First-principles data

Task: estimate the r2SCAN+rVV10 result for a surface Ga atom (bonded to 3 As, and to C of the adsorbate; 0.5 Å below the adsorbate-free surface's top heavy atom) beside intact adsorbed CO on bare GaAs (110) substrate (θ = 0.74 nm⁻²).
Answer: Ga-As bond length (min) 2.42 Å, d_max(Ga–As) 2.45 Å and distance from surface Ga to the bonded C atom of the adsorbate 2.17 Å